DFT results

At the PBE level, YScGaN3 in I4mm (remark: doubtful) shows an ε∞ (isotropic average) of 12.47. According to SCAN, Mo5RuAl2 in P-4m2 (remark: doubtful: it includes the strain energy of another functional's geometry) has a heat of formation of -0.27 eV/atom.